DFT results

According to BEEF-vdW, intermetallic La8CoCu2 (space group No. 12) has a D(E) averaged from about 0.4 eV below to about 0.4 eV above EF of 1.274 states/eV per atom.

At the HISS level, ordered CdS0.25Se0.75 (space group No. 12) (remark: doubtful: the average over energy may be far from the value at the Fermi level itself, and can even change the other way) shows a D(E) averaged from about 0.4 eV below to about 0.4 eV above EF of 0.027 states/eV per atom.

At the HSE06 hybrid DFT level, GaAl3PSb3 (space group R3m) shows a D(E) averaged from about 0.4 eV below to about 0.4 eV above EF of 0.028 states/eV per atom.

According to WC, the Li_Hf defect in rocksalt HfN (x_Li = 12.5%) has a D(E) averaged from about 0.4 eV below to about 0.4 eV above EF of 0.214 states/eV per atom.

According to mBEEF, intermetallic MgLa14Bi (space group No. 123) has a D(E) averaged from about 0.4 eV below to about 0.4 eV above EF of 1.399 states/eV per atom.

According to r2SCAN+D3(BJ)-ATM+SOC, the N_i^0 defect in B1 N2 Zr4 (space group No. 11) (28-atom supercell) has a D(E) averaged from about 0.4 eV below to about 0.4 eV above EF of 0.354 states/eV per atom.

At the r2SCAN meta-GGA level, the Cd_Sn defect in A15 Mo3Sn (1/8 substitution) shows a D(E) averaged from about 0.4 eV below to about 0.4 eV above EF of 0.542 states/eV per atom.

At the HSE06 hybrid DFT level, NbMoN (niobium molybdenum nitride) (space group No. 129) shows a D(E) averaged from about 0.4 eV below to about 0.4 eV above EF of 0.249 states/eV per atom.

According to rev-vdW-DF2, a neutral Au vacancy (site 4 of 4) in Au8Cu3 (space group C2/m) (33-atom cell) has a D(E) averaged from about 0.4 eV below to about 0.4 eV above EF of 0.312 states/eV per atom.

According to HSE03, a neutral Sn-on-Nb antisite (site 1 of 2) in SnHfNb2S8 (space group P2/m) (24-atom cell) has a D(E) averaged from about 0.4 eV below to about 0.4 eV above EF of 0.322 states/eV per atom.

At the mBEEF level, Hg substituting for Al (next to 3 Al and 8 Cu) in η2-AlCu (space group C2/m) (5% Hg) shows a D(E) averaged from about 0.4 eV below to about 0.4 eV above EF of 0.214 states/eV per atom.

According to MS1, the Cl_S defect (next to 2 Hf and 1 Zr) in Hf1 S3 Te3 Zr2 (space group No. 1) (1/12 substitution) has a D(E) averaged from about 0.4 eV below to about 0.4 eV above EF of 0.237 states/eV per atom.

According to DFT (PBEsol), a neutral Ni vacancy in SrCa2LaNi (space group P4/mmm) (30-atom cell) has a D(E) averaged from about 0.4 eV below to about 0.4 eV above EF of 1.004 states/eV per atom.

According to DFT (PBEsol), the Lu_W defect in WAlO4 (tungsten aluminum oxide) (space group No. 65) (1/4 substitution) (remark: doubtful: the average over energy may be far from the value at the Fermi level itself, and can even change the other way) has a D(E) averaged from about 0.4 eV below to about 0.4 eV above EF of 0.129 states/eV per atom.

At the DFT (PBEsol) level, the Sc_Nb defect (site 1 of 2) in HfNb3C4 (hafnium niobium carbide) (space group No. 65) (1/12 substitution) shows a D(E) averaged from about 0.4 eV below to about 0.4 eV above EF of 0.314 states/eV per atom.

At the DFT (PBEsol) level, Sr4Pd6Cu2SnSb7 (space group P1) (close pair) shows a D(E) averaged from about 0.4 eV below to about 0.4 eV above EF of 0.422 states/eV per atom.

According to DFT (PBEsol), the Cu_Si defect in D03 Mn3Si (1/8 substitution) (remark: doubtful) has a D(E) averaged from about 0.4 eV below to about 0.4 eV above EF of 1.002 states/eV per atom, a spin polarization ratio near the Fermi energy of 65.59 %, a total spin magnetic moment of the cell of 5.767 Bohr magnetons and a highest spin moment of any atom of 2.275 Bohr magnetons.

At the r2SCAN meta-GGA level, the V_O^0 defect (next to 1 Cu and 3 Ga) in CuGa4AlO8 (copper gallium aluminum oxide) (space group No. 216) (28-atom supercell) shows a D(E) averaged from about 0.4 eV below to about 0.4 eV above EF of 0.031 states/eV per atom.

According to r2SCAN meta-GGA, the V_Pt^0 defect in intermetallic ScRhPt2 (space group No. 123) (32-atom supercell) has a D(E) averaged from about 0.4 eV below to about 0.4 eV above EF of 0.776 states/eV per atom.

At the vdW-DF-cx level, a neutral Mg vacancy (next to 2 Ba, 9 Mg and 1 Zn) in BaMg11Zn (space group P-1) (26-atom cell) shows a D(E) averaged from about 0.4 eV below to about 0.4 eV above EF of 0.497 states/eV per atom.

According to r2SCAN meta-GGA, N1 O2 Zr8 (space group No. 164) has a D(E) averaged from about 0.4 eV below to about 0.4 eV above EF of 0.711 states/eV per atom.

According to rVV10, the P_S defect (site 2 of 4) in NbWV2S8 (niobium tungsten vanadium sulfide) (space group No. 44) (1/16 substitution) has a D(E) averaged from about 0.4 eV below to about 0.4 eV above EF of 0.498 states/eV per atom, a total spin magnetic moment of the cell of 0.000 Bohr magnetons and a highest spin moment of any atom of 0.000 Bohr magnetons.

According to HSE06 hybrid DFT, the Rh_Mg^0 defect in intermetallic Mg2RhAu (space group No. 225) (32-atom supercell) has a D(E) averaged from about 0.4 eV below to about 0.4 eV above EF of 0.367 states/eV per atom.

According to DFT-LDA, YZrAs (yttrium zirconium arsenide) (space group No. 139) has a D(E) averaged from about 0.4 eV below to about 0.4 eV above EF of 0.844 states/eV per atom.

According to DFT-LDA, the In_Sn defect in intermetallic AgCu4Sn (space group No. 216) (1/4 substitution) has a D(E) averaged from about 0.4 eV below to about 0.4 eV above EF of 0.369 states/eV per atom.

At the HSE06 hybrid DFT level, the v_Zr^0 defect in ordered Hf0.5Zr0.5V2 (space group No. 216) (24-atom supercell) shows a D(E) averaged from about 0.4 eV below to about 0.4 eV above EF of 0.989 states/eV per atom.

According to r2SCAN meta-GGA, Y substituting for Sc in Sc2Pd8Te (space group P4/mmm) (1 in 6) has a D(E) averaged from about 0.4 eV below to about 0.4 eV above EF of 0.292 states/eV per atom.

According to r2SCAN meta-GGA, the In_Tl defect in intermetallic Y3Tl (space group No. 166) (biaxial ε∥ = +0.75% on (111), doping level 1/9) has a D(E) averaged from about 0.4 eV below to about 0.4 eV above EF of 1.235 states/eV per atom.

At the r2SCAN meta-GGA level, SrZn3Sb3 (strontium zinc antimonide) (space group No. 148) (remark: doubtful) shows a D(E) averaged from about 0.4 eV below to about 0.4 eV above EF of 0.373 states/eV per atom.

According to TM, a neutral Si-on-Pd antisite in CaPd2SiP (space group I4mm) (25-atom cell) has a D(E) averaged from about 0.4 eV below to about 0.4 eV above EF of 0.364 states/eV per atom.

At the DFT (PBEsol) level, LaPdZnGe2 (space group I-4m2) shows a D(E) averaged from about 0.4 eV below to about 0.4 eV above EF of 0.256 states/eV per atom.

At the r2SCAN meta-GGA level, the V_Sn^0 defect in Au5Sn2Sb2 (gold tin antimonide) (space group No. 12) (27-atom supercell) shows a D(E) averaged from about 0.4 eV below to about 0.4 eV above EF of 0.371 states/eV per atom.